crystal, case, functional, remark, oxygen-17 quadrupolar coupling C_Q [MHz]
amorphous InGaZnO4 of low density (4.75 g/cm³), "O atom (bonded to 1 In, 1 Ga and 1 Zn; to 2 In, 1 Ga and 1 Zn without the defect; 1.90 Å from the defect) at interstitial H (charge -1; as a hydroxyl; nearest metals Ga at 2.3 Å, In at 2.6 Å, Zn at 3.0 Å, Ga at 3.1 Å and In at 3.1 Å)", LAK on r2SCAN geometries, "such values missed their lab check; a learned potential made the glass; metals trap two of the electrons, and in HSE06 such forms are almost never as stable as charge +1", -3.48